DFT results

formula & case & theory & remark & effective piezoelectric coefficient d33,f of a clamped film along c [pm/V] \\
\hline
polar orthorhombic (Pca21) Hf0.5Zr0.5O2 with La on 12.5% of the cation sites and Mo on 6.25% of the cation sites & 0 GPa, Hf13Zr13La4Mo2O64 quasirandom supercell, single configuration, single domain, 1-axis on the long axis, 3-axis on the polarization vector as defined from cubic fluorite & r²SCAN+rVV10 & not checked against measurements & -6.04 \\